ωB97X-D3(BJ) predicts that the gas-phase reaction Hf(CH3)2Cp2 + Si(CH3)(OSiH3)3 → Hf(CH3)3Cp + Si(OSiH3)3(cyclo[CHCHCHCHCH]) (second reactant: a molecular model of a methyl; surface modeled: a low-k organosilicate) has a distance between the Hf and C atoms of the reacting bond in the first reactant of 2.50 Å, a Mayer bond index for the Hf-C bond that reacts in the first reactant of 1.67, an atomic charge of Hf in the first reactant from Hirshfeld population analysis of 0.53 e, a R_Si–C (reacting bond in reactant 2) of 1.84 Å, a MBO(Si–C) for the reacting bond in the second reactant of 1.22 and a Hirshfeld stockholder charge on the Si atom where the second reactant reacts of 0.57 e.

ωB97X-D3(BJ) gives the gas-phase reaction Hf(CH3)2Cp2 + SiH(NH2)3 → HfH(CH3)2Cp + Si(NH2)3(cyclo[CHCHCHCHCH]) (second reactant: a molecular model of a hydride on nitride; surface modeled: silicon nitride) a distance between the Hf and C atoms of the reacting bond in the first reactant of 2.50 Å, a Mayer bond index for the Hf-C bond that reacts in the first reactant of 1.67, an atomic charge of Hf in the first reactant from Hirshfeld population analysis of 0.53 e, a R_Si–H (reacting bond in reactant 2) of 1.49 Å, a MBO(Si–H) for the reacting bond in the second reactant of 0.95 and a Hirshfeld charge of the silicon atom in the second reactant of 0.42 e.

ωB97X-D3(BJ) gives the reactant complex of the gas-phase reaction Hf(MeCp)2(CH3)2 + HOSiH2OSiH2OH → Hf(OSiH2OSiH2OH)(MeCp)2(CH3) + CH4 (singlet; path: direct proton transfer from the second OH; second reactant: a molecular model of a pair of neighbouring silanols; surface modeled: silica) a r_Hf–C (bond cleaved in the reaction) of 2.27 Å, a Hf–C Mayer BO (bond cleaved in the reaction) of 1.05, a H-O distance (shorter bond that the reaction breaks) of 0.96 Å, a H-O Mayer bond order (shorter bond that the reaction breaks) of 0.92, a H-O distance (longer bond that the reaction breaks) of 0.97 Å and a H-O Mayer bond order (longer bond that the reaction breaks) of 0.91.